Calculated properties

compound  space group  system  functional  remark  result
orthorhombic BaRhBi  Pnma  (101) surface plane, slab: large  BEEF-vdW, on RPBE's structures  -  adsorption energy ΔE_C calculated with the BEEF-vdW functional 3.13 eV; E$_{ads}$ of CH$_{3}$ (BEEF-vdW) 0.55 eV; BEEF-vdW adsorption energy difference E$_{ads}$(C) − E$_{ads}$(CH$_{3}$) 2.58 eV
CuCdAlS3  Cm  -  DFT (r2SCAN)  -  density ρ 4.05 g/cm^3; formation energy with respect to competing phases 28 meV atom⁻¹; cohesive energy 3.79 eV per atom
cubic BaZrO3  Pm-3m  (210) surface  DFT (r2SCAN)  -  γ$_{surf}$ 1.44 J/m^2
cubic Ba$_{2}$NdTaO$_{6}$  Fm$\bar{3}$m  -  DD-r2SCANH  4f levels left out  bandgap difference (lowest direct − fundamental, DD-r2SCANH) 0.00 eV